In the lab, MgSiN2 (Pna21) shows a thermal conductivity of 23 W/(m K) (ceramic, 300 K).
Q: What does Boltzmann equation in r2SCAN give for chalcopyrite MgSiN2 (space group I-42d) (temperature: 300, grain: 20)?
A: The mean lattice thermal conductivity at 300 K by the Boltzmann equation in r2SCAN is 63.46 W/(m K), the lattice thermal conductivity in its worst direction at 300 K by the Boltzmann equation in r2SCAN is 58.51 W/(m K), the ratio of the best direction's lattice thermal conductivity to the worst's at 300 K by the Boltzmann equation in r2SCAN is 1.13, the mean width of the phonons, as a share of their frequency, at 300 K by the Boltzmann equation in r2SCAN is 0.36 %, the share of the lattice thermal conductivity that is tunnelling between modes at 300 K by the Boltzmann equation in r2SCAN is 0.54 % and the mean lattice thermal conductivity in r2SCAN at 300 K in grains of 20 nm is 13.8 W/(m K).

Task: estimate the Boltzmann equation in r2SCAN result for Tl2Sr2Pb2Mg3Ge4Se16 (space group I-42d) (temperature: 300).
Answer: mean lattice thermal conductivity at 300 K by the Boltzmann equation in r2SCAN 0.35 W/(m K), lattice thermal conductivity in its worst direction at 300 K by the Boltzmann equation in r2SCAN 0.33 W/(m K), ratio of the best direction's lattice thermal conductivity to the worst's at 300 K by the Boltzmann equation in r2SCAN 1.08, mean width of the phonons, as a share of their frequency, in r2SCAN at 300 K 4.6 % and share of the lattice thermal conductivity that is tunnelling between modes in r2SCAN at 300 K 59 %

Q: What does Boltzmann equation in r2SCAN give for ZnAl2GeN4 (space group I-42m) (temperature: 300)?
A: The mean lattice thermal conductivity at 300 K by the Boltzmann equation in r2SCAN is 79.05 W/(m K), the lattice thermal conductivity in r2SCAN at 300 K in the worst direction is 73.56 W/(m K), the ratio of the lattice thermal conductivity in r2SCAN at 300 K in the best direction to that in the worst is 1.1, the mean width of the phonons, as a share of their frequency, in r2SCAN at 300 K is 0.4 % and the share of the lattice thermal conductivity that is tunnelling between modes at 300 K by the Boltzmann equation in r2SCAN is 0.23 %.

Task: estimate the Boltzmann equation in r2SCAN result for Cu2GeO3 (space group P-1) (temperature: 300).
Answer: mean lattice thermal conductivity at 300 K by the Boltzmann equation in r2SCAN 11.25 W/(m K), lattice thermal conductivity in its worst direction at 300 K by the Boltzmann equation in r2SCAN 5.41 W/(m K), ratio of the best direction's lattice thermal conductivity to the worst's at 300 K by the Boltzmann equation in r2SCAN 3.03, mean width of the phonons, as a share of their frequency, at 300 K by the Boltzmann equation in r2SCAN 1.74 % and share of the lattice thermal conductivity that is tunnelling between modes at 300 K by the Boltzmann equation in r2SCAN 2.22 %

Task: estimate the Boltzmann equation in r2SCAN+D4 result for PtGa2V2Te7 (space group P3m1) (temperature: 300) (remark: without scattering by spins).
Answer: mean lattice thermal conductivity at 300 K by the Boltzmann equation in r2SCAN 10.51 W/(m K), lattice thermal conductivity in its worst direction at 300 K by the Boltzmann equation in r2SCAN 0.87 W/(m K) and ratio of the lattice thermal conductivity in r2SCAN with dispersion forces at 300 K in the best direction to that in the worst 17.7

Q: What does Boltzmann equation in r2SCAN+rVV10 give for Se3S (space group P3121) (temperature: 300)?
A: The mean lattice thermal conductivity at 300 K by the Boltzmann equation in r2SCAN is 1.49 W/(m K), the lattice thermal conductivity in its worst direction at 300 K by the Boltzmann equation in r2SCAN is 0.70 W/(m K), the ratio of the best direction's lattice thermal conductivity to the worst's at 300 K by the Boltzmann equation in r2SCAN is 4.38, the mean width of the phonons, as a share of their frequency, at 300 K by the Boltzmann equation in r2SCAN is 3.10 % and the share of the lattice thermal conductivity that is tunnelling between modes at 300 K by the Boltzmann equation in r2SCAN is 14.00 %.

Task: estimate the Boltzmann equation in r2SCAN+rVV10 result for Cu2SiTe3 (space group Cmc21) (temperature: 300).
Answer: mean lattice thermal conductivity at 300 K by the Boltzmann equation in r2SCAN 7.57 W/(m K), lattice thermal conductivity in its worst direction at 300 K by the Boltzmann equation in r2SCAN 7.12 W/(m K), ratio of the best direction's lattice thermal conductivity to the worst's at 300 K by the Boltzmann equation in r2SCAN 1.11, mean width of the phonons, as a share of their frequency, at 300 K by the Boltzmann equation in r2SCAN 1.13 % and share of the lattice thermal conductivity that is tunnelling between modes at 300 K by the Boltzmann equation in r2SCAN 1.00 %

Q: What does Boltzmann equation in r2SCAN give for AlAsO4 (space group Cmmm) (temperature: 300, grain: 20)?
A: The mean lattice thermal conductivity at 300 K by the Boltzmann equation in r2SCAN is 49.57 W/(m K), the lattice thermal conductivity in its worst direction at 300 K by the Boltzmann equation in r2SCAN is 27.02 W/(m K), the ratio of the best direction's lattice thermal conductivity to the worst's at 300 K by the Boltzmann equation in r2SCAN is 2.53, the mean width of the phonons, as a share of their frequency, at 300 K by the Boltzmann equation in r2SCAN is 0.80 %, the share of the lattice thermal conductivity that is tunnelling between modes at 300 K by the Boltzmann equation in r2SCAN is 1.00 % and the mean lattice thermal conductivity in r2SCAN at 300 K in grains of 20 nm is 14.4 W/(m K).

Task: estimate the Boltzmann equation in r2SCAN+rVV10 result for Te4S (space group C2) (temperature: 300).
Answer: mean lattice thermal conductivity at 300 K by the Boltzmann equation in r2SCAN 0.81 W/(m K), lattice thermal conductivity in its worst direction at 300 K by the Boltzmann equation in r2SCAN 0.60 W/(m K), ratio of the best direction's lattice thermal conductivity to the worst's at 300 K by the Boltzmann equation in r2SCAN 1.91, mean width of the phonons, as a share of their frequency, at 300 K by the Boltzmann equation in r2SCAN 2.97 % and share of the lattice thermal conductivity that is tunnelling between modes at 300 K by the Boltzmann equation in r2SCAN 14.77 %

Task: estimate the Boltzmann equation in r2SCAN result for GaSbO4 (space group Cmmm) (temperature: 300).
Answer: mean lattice thermal conductivity at 300 K by the Boltzmann equation in r2SCAN 33.08 W/(m K), lattice thermal conductivity in r2SCAN at 300 K in the worst direction 19.3 W/(m K), ratio of the best direction's lattice thermal conductivity to the worst's at 300 K by the Boltzmann equation in r2SCAN 2.32, mean width of the phonons, as a share of their frequency, at 300 K by the Boltzmann equation in r2SCAN 0.91 % and share of the lattice thermal conductivity that is tunnelling between modes at 300 K by the Boltzmann equation in r2SCAN 0.79 %

Q: What does Boltzmann equation in r2SCAN give for Mg3Ga2SiO8 (space group P4332) (temperature: 300)?
A: The mean lattice thermal conductivity at 300 K by the Boltzmann equation in r2SCAN is 29.48 W/(m K), the lattice thermal conductivity in r2SCAN at 300 K in the worst direction is 29.5 W/(m K), the ratio of the best direction's lattice thermal conductivity to the worst's at 300 K by the Boltzmann equation in r2SCAN is 1.00, the mean width of the phonons, as a share of their frequency, at 300 K by the Boltzmann equation in r2SCAN is 0.72 % and the share of the lattice thermal conductivity that is tunnelling between modes at 300 K by the Boltzmann equation in r2SCAN is 4.68 %.

Experimentally, AlN (P63mc) has a thermal conductivity of 170 W/(m K) (manufacturer's data).
Q: What does Boltzmann equation in r2SCAN give for rock-salt AlN (temperature: 300, grain: 20)?
A: The mean lattice thermal conductivity at 300 K by the Boltzmann equation in r2SCAN is 75.25 W/(m K), the lattice thermal conductivity in its worst direction at 300 K by the Boltzmann equation in r2SCAN is 75.25 W/(m K), the ratio of the best direction's lattice thermal conductivity to the worst's at 300 K by the Boltzmann equation in r2SCAN is 1.00, the mean width of the phonons, as a share of their frequency, at 300 K by the Boltzmann equation in r2SCAN is 0.81 %, the share of the lattice thermal conductivity that is tunnelling between modes at 300 K by the Boltzmann equation in r2SCAN is 0.81 % and the mean lattice thermal conductivity in r2SCAN at 300 K in grains of 20 nm is 22.6 W/(m K).

Experimentally, MgAl2O4 (Fd-3m) has a thermal conductivity of 14.6 W/(m K) (spinel, 300 K).
Q: What does Boltzmann equation in r2SCAN give for MgAl2O4 spinel (space group Fd-3m) (temperature: 300)?
A: The mean lattice thermal conductivity at 300 K by the Boltzmann equation in r2SCAN is 35.79 W/(m K), the lattice thermal conductivity in its worst direction at 300 K by the Boltzmann equation in r2SCAN is 35.79 W/(m K), the ratio of the best direction's lattice thermal conductivity to the worst's at 300 K by the Boltzmann equation in r2SCAN is 1.00, the mean width of the phonons, as a share of their frequency, at 300 K by the Boltzmann equation in r2SCAN is 0.77 % and the share of the lattice thermal conductivity that is tunnelling between modes at 300 K by the Boltzmann equation in r2SCAN is 3.38 %.

Task: estimate the Boltzmann equation in r2SCAN result for BaMg2WN4 (space group P3121) (temperature: 300).
Answer: mean lattice thermal conductivity at 300 K by the Boltzmann equation in r2SCAN 7.94 W/(m K), lattice thermal conductivity in its worst direction at 300 K by the Boltzmann equation in r2SCAN 7.84 W/(m K), ratio of the best direction's lattice thermal conductivity to the worst's at 300 K by the Boltzmann equation in r2SCAN 1.04, mean width of the phonons, as a share of their frequency, in r2SCAN at 300 K 1.2 % and share of the lattice thermal conductivity that is tunnelling between modes at 300 K by the Boltzmann equation in r2SCAN 3.69 %

Task: estimate the Boltzmann equation in r2SCAN result for AuAlO2 (space group R-3m) (temperature: 300).
Answer: mean lattice thermal conductivity at 300 K by the Boltzmann equation in r2SCAN 38.17 W/(m K), lattice thermal conductivity in its worst direction at 300 K by the Boltzmann equation in r2SCAN 34.48 W/(m K), ratio of the best direction's lattice thermal conductivity to the worst's at 300 K by the Boltzmann equation in r2SCAN 1.16, mean width of the phonons, as a share of their frequency, at 300 K by the Boltzmann equation in r2SCAN 0.79 % and share of the lattice thermal conductivity that is tunnelling between modes at 300 K by the Boltzmann equation in r2SCAN 0.40 %

Q: What does Boltzmann equation in r2SCAN give for BaPTe3 (space group P21/c) (temperature: 300)?
A: The mean lattice thermal conductivity at 300 K by the Boltzmann equation in r2SCAN is 0.56 W/(m K), the lattice thermal conductivity in its worst direction at 300 K by the Boltzmann equation in r2SCAN is 0.47 W/(m K), the ratio of the best direction's lattice thermal conductivity to the worst's at 300 K by the Boltzmann equation in r2SCAN is 1.57, the mean width of the phonons, as a share of their frequency, at 300 K by the Boltzmann equation in r2SCAN is 2.80 % and the share of the lattice thermal conductivity that is tunnelling between modes at 300 K by the Boltzmann equation in r2SCAN is 19.00 %.